DFT results

When Pd2FeS2 (Ibam, no. 72) is calculated with r2SCAN-L, the density of electronic states g(E) within roughly 0.4 eV on either side of the Fermi level is 0.550 states/eV per atom.
We ran SOGGA on phosphorus replacing bismuth in Bi2Y3S (P-3m1, no. 164) (1 in 8) and found that its density of electronic states g(E) within roughly 0.4 eV on either side of the Fermi level is 0.333 states/eV per atom.
We ran HISS on indium replacing molybdenum (3-fold site) in MoHfCN (P31m, no. 157) (1 in 9) and found that its density of electronic states g(E) within roughly 0.4 eV on either side of the Fermi level is 0.188 states/eV per atom.
When lithium replacing zinc in ZnCuNiSr (R3m, no. 160) (1 in 8) is calculated with hybrid DFT (HSE06), the density of electronic states g(E) within roughly 0.4 eV on either side of the Fermi level is 0.376 states/eV per atom.
We ran DFT-PBEsol on Ti3B3N (Cmcm, no. 63) and found that its density of electronic states g(E) within roughly 0.4 eV on either side of the Fermi level is 0.318 states/eV per atom, its isotropic shear modulus μ (Hill approximation) is 191.7 GPa, its E_VRH is 459.0 GPa, its Poisson's ratio (Voigt–Reuss–Hill average) is 0.197, its polycrystalline longitudinal sound velocity is 10.21 km/s and its polycrystalline transverse sound velocity is 6.271 km/s.
We ran DFT-PBEsol on Rh6MnTi5 (P2/m, no. 10) and found that its density of electronic states g(E) within roughly 0.4 eV on either side of the Fermi level is 0.925 states/eV per atom, its DOS spin polarization near EF is -11.79 % and its maximum spin magnetic moment on a single atom is 3.533 μ_B.
When SnIn2Cu6Sb (Pmm2, no. 25) is calculated with DFT-PBEsol, the density of electronic states g(E) within roughly 0.4 eV on either side of the Fermi level is 0.303 states/eV per atom.
When a neutral tantalum vacancy defect in TaTi3N (Pm-3m, no. 221) (40-atom cell) is calculated with optB86b-vdW, the density of electronic states g(E) within roughly 0.4 eV on either side of the Fermi level is 0.775 states/eV per atom.
We ran r2SCAN+rVV10 on a neutral nickel vacancy defect (12-fold site) in In2Ni6C (P4/mmm, no. 123) (36-atom cell) and found that its density of electronic states g(E) within roughly 0.4 eV on either side of the Fermi level is 0.587 states/eV per atom.
When palladium replacing aluminum in AlZr3C2 MAX phase (1 in 6) is calculated with r2SCAN+rVV10, the density of electronic states g(E) within roughly 0.4 eV on either side of the Fermi level is 0.311 states/eV per atom.
We ran hybrid DFT (HSE06) on Ca2MgCu2 (P-3m1) and found that its density of electronic states g(E) within roughly 0.4 eV on either side of the Fermi level is 0.577 states/eV per atom.
We ran r2SCAN+SOC on TaHfSi2C4 (P3m1, no. 156) and found that its density of electronic states g(E) within roughly 0.4 eV on either side of the Fermi level is 0.242 states/eV per atom.
We ran r2SCAN+rVV10 on Te substituting for Se (3-fold site) in Co4InSe8 (I-4m2) (1 in 16) and found that its density of electronic states g(E) within roughly 0.4 eV on either side of the Fermi level is 0.492 states/eV per atom.
When a neutral Pd vacancy (site 2 of 5) in WMnPd14 (P4/mmm) (32-atom cell) is calculated with hybrid DFT (HSE06), the density of electronic states g(E) within roughly 0.4 eV on either side of the Fermi level is 0.636 states/eV per atom, the DOS spin polarization near EF is -25.28 %, the total spin moment ms of the cell is 10.4 μ_B and the maximum spin magnetic moment on a single atom is 4.448 μ_B.
We ran WC on GaZr4C (P4/mcc, no. 124) and found that its density of electronic states g(E) within roughly 0.4 eV on either side of the Fermi level is 0.914 states/eV per atom.
We ran r2SCAN+SOC on scandium replacing calcium in MgCaSb (I4/mmm, no. 139) (1 in 18) and found that its density of electronic states g(E) within roughly 0.4 eV on either side of the Fermi level is 0.201 states/eV per atom.
We ran revTPSS on WRu6Al5 (Cmmm) and found that its density of electronic states g(E) within roughly 0.4 eV on either side of the Fermi level is 0.538 states/eV per atom.
We ran DFT-PBEsol on a neutral nickel vacancy defect in Cu3Ni (I4/mmm, no. 139) (32-atom cell) and found that its density of electronic states g(E) within roughly 0.4 eV on either side of the Fermi level is 0.562 states/eV per atom.
When hafnium replacing tantalum in Rh6VTa (P4/mmm, no. 123) (1 in 4) is calculated with DFT (r2SCAN), the density of electronic states g(E) within roughly 0.4 eV on either side of the Fermi level is 0.617 states/eV per atom.
We ran LDA+U on Sn2FeSr2BaO9 (P-3m1, no. 164) and found that its density of electronic states g(E) within roughly 0.4 eV on either side of the Fermi level is 0.245 states/eV per atom, its DOS spin polarization near EF is 35.32 % and its maximum spin magnetic moment on a single atom is 3.769 μ_B.
When neutral manganese on the palladium site (10-fold site) in BiPd5Mn (P4/mmm, no. 123) (28-atom cell) is calculated with DFT-PBEsol, the density of electronic states g(E) within roughly 0.4 eV on either side of the Fermi level is 0.445 states/eV per atom, the DOS spin polarization near EF is 10.37 %, the total spin moment ms of the cell is 22.47 μ_B and the maximum spin magnetic moment on a single atom is 3.990 μ_B.
When PdFeNb6 (Pm-3, no. 200) is calculated with revTPSS, the density of electronic states g(E) within roughly 0.4 eV on either side of the Fermi level is 0.933 states/eV per atom.
When RuCaO3 (P6_322, no. 182) is calculated with AM05, the density of electronic states g(E) within roughly 0.4 eV on either side of the Fermi level is 0.575 states/eV per atom.
When Sn6Zr2S11BrTe4 (Cm, no. 8) is calculated with r2SCAN+SOC, the density of electronic states g(E) within roughly 0.4 eV on either side of the Fermi level is 0.227 states/eV per atom.